DFT results

[vdW-DF-cx] NiSnBi, (112̄0) thin film, about 8 Å thick (on the ordered crystal's own axes): work function = 4.23 eV
[optB88-vdW] Ir₃Co(112̄0) surface (#187), 6.7 Å film: work function = 4.55 eV
[HSE06 hybrid DFT] La₆CN₂(110) surface (#2), 9.3 Å film (remark: doubtful: the cells may differ in a second way, such as a distortion that only some of them made, so their differences needn't come from the stated change): work function = 2.56 eV
[DFT (PBEsol)] MgTi₂Nb(110) surface (#123), 7.0 Å film: work function = 4.28 eV
[r²SCAN+SOC] Ca₂AgGaN(010) surface (#11), 7.2 Å film: work function = 2.76 eV
[r2SCAN meta-GGA] CaRuRhAs₂(100) surface (#119), 8.2 Å film: work function = 4.32 eV
[DFT (PBEsol)] Hf₃Zr₃GaSb₂(101̄0) surface (#189), 19.5 Å film: work function = 3.79 eV
[rVV10] NbSn₃S₈ (#12), 2D sheet, 2 layers (remark: doubtful: the cells may differ in a second way, such as a distortion that only some of them made, so their differences needn't come from the stated change): work function = 5.89 eV
[DFT (PBEsol)] Sr₈RhAu₂(010) surface (#12), 9.6 Å film: work function = 2.48 eV
[r²SCAN+SOC] Mg₃Y₃Pd₂Au(101̄0) surface (#189), 6.4 Å film: work function = 3.09 eV
[r2SCAN meta-GGA] L21 VRu₂Ga(110) surface, 4.2 Å film: work function = 4.76 eV
[DFT (PBEsol)] LaSb, (110) film, about 15 Å thick (remark: doubtful): work function = 3.55 eV
[r2SCAN meta-GGA] PdIn, (001) thin film, about 10 Å thick, with Al for the outermost In: work function = 4.47 eV
[HSE06 hybrid DFT] Ir4PtAl5 (P4/mmm), (110) surface, 4.1 Å film: work function = 5.05 eV
[HSE06 hybrid DFT] Ni₃Au₂CuSn₆(101̄0) surface (#162), 18.3 Å film: work function = 4.59 eV
[BEEF-vdW] ThSi2-type USi₂(100) surface, 7.7 Å film: work function = 4.01 eV [measured: USi2 (phase not stated): work function = 3 eV (thermionic emission)]